{"formula": "zinc-blende SiC", "case": "complex of a Si monovacancy and N on the C site, 3C polytype, charge -1, spin 1, about C3v symmetry, nucleus: Si with 4 C at 1.87 to 1.89 Å, 4.64 Å from the atom with the most spin, mean of 3 alike", "xc": "r2SCAN on HSE06 geometries", "remark": "the isotropic part lacks core polarization", "isotropic ²⁹Si hyperfine coupling a [MHz]": -1.69, "axial ²⁹Si hyperfine coupling b (A∥ = a + 2b) [MHz]": -0.37}